compound, system, method, remark, reaction energy of the ligand's uptake [eV]
m-HfO2(-111) chlorinated to 9.2 Cl per nm², "reaction Hf(tfac)3* + Cl* + Htfac(g) → Hf(tfac)4* + HCl(g) (tfac = trifluoroacetylacetonate) at a top Hf atom (originally bonded to 4 O and 3 Cl), A = 1.31 nm² per surface cell", RPBE//r2SCAN+rVV10, not checked against measurements; crowded by its periodic images; includes the strain of a crowded layer; may include a rearrangement of the surface, -1.79